Calculated properties

Mg3Ni4P4 (Immm, No. 71) was studied in r2SCAN meta-GGA, where its bare Drude plasma energy equals 3.79 eV, its smallest principal Drude plasma energy ħω_p equals 2.74 eV, its lowest plasmon frequency equals 19.10 eV, its solar absorptance of an opaque sample equals 54 %, its luminous transmittance of a 10 nm thick film equals 32 % and its energy width ΔE of the hyperbolic window equals 0.00 eV. Within r2SCAN meta-GGA, Sr2IrSn6 (Amm2, No. 38) is found to have a bare Drude plasma energy of 4.05 eV, a smallest principal Drude plasma energy ħω_p of 1.72 eV, a lowest plasmon frequency of 12.48 eV, a −ε1/ε2 at 633 nm of 0.08, a solar absorptance of an opaque sample of 42 % and a luminous transmittance of a 10 nm thick film of 32 %. Ni9Ga2Al (P4/mmm, No. 123) was studied in r2SCAN meta-GGA, where its bare Drude plasma energy equals 4.03 eV, its smallest principal Drude plasma energy ħω_p equals 3.80 eV, its lowest plasmon frequency equals 18.05 eV, its −ε1/ε2 at 633 nm equals 0.53, its solar absorptance of an opaque sample equals 33 % and its luminous transmittance of a 10 nm thick film equals 19 %. Ti5MoFe4 (P4/mmm, No. 123) was studied in r2SCAN meta-GGA, where its bare Drude plasma energy equals 4.20 eV, its smallest principal Drude plasma energy ħω_p equals 2.76 eV, its lowest plasmon frequency equals 10.33 eV, its solar absorptance of an opaque sample equals 41 %, its luminous transmittance of a 10 nm thick film equals 12 % and its energy width ΔE of the hyperbolic window equals 0.00 eV. La4PdTe3 (Cmmm, No. 65) was studied in r²SCAN+rVV10, where its bare Drude plasma energy equals 2.39 eV, its smallest principal Drude plasma energy ħω_p equals 1.79 eV, its lowest plasmon frequency equals 11.07 eV, its solar absorptance of an opaque sample equals 60 %, its luminous transmittance of a 10 nm thick film equals 58 % and its energy width ΔE of the hyperbolic window equals 0.00 eV. Y3NiGa10 (Pmmm, No. 47) was studied in r2SCAN meta-GGA, where its bare Drude plasma energy equals 3.77 eV, its smallest principal Drude plasma energy ħω_p equals 2.36 eV, its lowest plasmon frequency equals 14.49 eV, its solar absorptance of an opaque sample equals 42 %, its luminous transmittance of a 10 nm thick film equals 18 % and its energy width ΔE of the hyperbolic window equals 0.00 eV. Within r2SCAN meta-GGA, Sc2Os5B4 (Pbam, No. 55) is found to have a bare Drude plasma energy of 1.62 eV, a smallest principal Drude plasma energy ħω_p of 1.17 eV, an interband threshold energy Eib of 0.33 eV, a solar absorptance of an opaque sample of 51 %, a luminous transmittance of a 10 nm thick film of 19 % and an energy width ΔE of the hyperbolic window of 0.00 eV. IrZnGa4 (I4/mcm, No. 140) was studied in r2SCAN meta-GGA, where its bare Drude plasma energy equals 4.72 eV, its lowest plasmon frequency equals 14.91 eV, its −ε1/ε2 at 633 nm equals 0.25, its solar absorptance of an opaque sample equals 39 %, its luminous transmittance of a 10 nm thick film equals 33 % and its energy width ΔE of the hyperbolic window equals 0.00 eV. Within r2SCAN meta-GGA, Ag3Al4 (R-3m, No. 166) is found to have a bare Drude plasma energy of 7.24 eV, a smallest principal Drude plasma energy ħω_p of 5.85 eV, a lowest plasmon frequency of 11.44 eV, a −ε1/ε2 at 633 nm of 0.94, a solar absorptance of an opaque sample of 20 % and a luminous transmittance of a 10 nm thick film of 13 %. Zr2Cu3AuAl2 (P3m1, No. 156) was studied in r2SCAN meta-GGA, where its bare Drude plasma energy equals 3.34 eV, its smallest principal Drude plasma energy ħω_p equals 3.07 eV, its lowest plasmon frequency equals 14.41 eV, its solar absorptance of an opaque sample equals 50 %, its luminous transmittance of a 10 nm thick film equals 21 % and its energy width ΔE of the hyperbolic window equals 0.00 eV. Within r2SCAN meta-GGA, Sr2Ag4Zn3Ga (P-4m2, No. 115) is found to have a bare Drude plasma energy of 4.92 eV, a smallest principal Drude plasma energy ħω_p of 3.97 eV, a lowest plasmon frequency of 8.86 eV, a −ε1/ε2 at 633 nm of 1.6, a solar absorptance of an opaque sample of 21 % and a luminous transmittance of a 10 nm thick film of 33 %. Within r2SCAN meta-GGA, Y3Ge2 (P4/mbm, No. 127) is found to have a bare Drude plasma energy of 2.40 eV, a smallest principal Drude plasma energy ħω_p of 1.74 eV, a lowest plasmon frequency of 14.73 eV, a solar absorptance of an opaque sample of 53 %, a luminous transmittance of a 10 nm thick film of 27 % and an energy width ΔE of the hyperbolic window of 0.00 eV. Within r2SCAN meta-GGA, Pt5CuSi (P4/mmm, No. 123) is found to have a bare Drude plasma energy of 6.00 eV, a lowest plasmon frequency of 22.83 eV, a −ε1/ε2 at 633 nm of 0.47, a solar absorptance of an opaque sample of 31 %, a luminous transmittance of a 10 nm thick film of 23 % and an energy width ΔE of the hyperbolic window of 0.00 eV. Ho3Cu4Ge4 (Immm) was studied in r2SCAN meta-GGA, where its bare Drude plasma energy equals 3.24 eV, its smallest principal Drude plasma energy ħω_p equals 2.57 eV, its lowest plasmon frequency equals 15.99 eV, its solar absorptance of an opaque sample equals 51 %, its luminous transmittance of a 10 nm thick film equals 27 % and its energy width ΔE of the hyperbolic window equals 0.00 eV. Ca3Te2 (R-3m, No. 166) was studied in r²SCAN+rVV10, where its bare Drude plasma energy equals 1.76 eV, its smallest principal Drude plasma energy ħω_p equals 0.56 eV, its lowest plasmon frequency equals 1.32 eV, its spectral width of the transmission window above the plasmon equals 1.67 eV, its solar absorptance of an opaque sample equals 73 % and its luminous transmittance of a 10 nm thick film equals 75 %. NiIr4 (I4/m, No. 87) was studied in r2SCAN meta-GGA, where its bare Drude plasma energy equals 5.64 eV, its −ε1/ε2 at 633 nm equals 0.59, its solar absorptance of an opaque sample equals 23 %, its luminous transmittance of a 10 nm thick film equals 8 %, its energy width ΔE of the hyperbolic window equals 0.00 eV and its average imaginary part of the interband relative permittivity (800–2500 nm) equals 97.